Calculated properties

crystal	space group	system	method	remark	result
La-Ni-Ga compound LaNi2Ga	R-3m	(11-20) surface plane, 12.4-Å-thick slab	MS-B86bl	-	electronic DOS in a window of about ±0.2 eV centered on the Fermi energy 0.692 states/eV per atom
Zr-Au-Cu compound ZrAuCu	P-6m2	(11-20) surface plane, 6.7-Å-thick slab	HISS	-	electronic DOS in a window of about ±0.2 eV centered on the Fermi energy 0.819 states/eV per atom
Ni2Sn3	P63/mmc	-	LDA	-	electronic DOS in a window of about ±0.2 eV centered on the Fermi energy 0.350 states/eV per atom
strontium gallium silicide (SrGaSi)	P-6m2	(11-20) surface plane, 16.6-Å-thick slab	r²SCAN	-	electronic DOS in a window of about ±0.2 eV centered on the Fermi energy 0.306 states/eV per atom
Mg-Ag-In compound Mg2Ag3In	P-3m1	(10-10) surface plane, 8.1-Å-thick slab	r²SCAN	doubtful	electronic DOS in a window of about ±0.2 eV centered on the Fermi energy 0.287 states/eV per atom
Pd-Ni compound PdNi5	P-3m1	(10-10) surface plane, 8.8-Å-thick slab	r²SCAN	-	electronic DOS in a window of about ±0.2 eV centered on the Fermi energy 0.952 states/eV per atom; degree of spin polarisation around EF -69.06 %; largest atomic spin magnetic moment 1.014 μB
ZrRh5In4	P4/mmm	-	HSE	-	electronic DOS in a window of about ±0.2 eV centered on the Fermi energy 0.351 states/eV per atom
Rh-Ni-Cu-Ga compound RhNiCuGa	-	thin film exposing the (110) face, approximately 8 Å thick	vdW-DF3-opt1	doubtful	electronic DOS in a window of about ±0.2 eV centered on the Fermi energy 0.745 states/eV per atom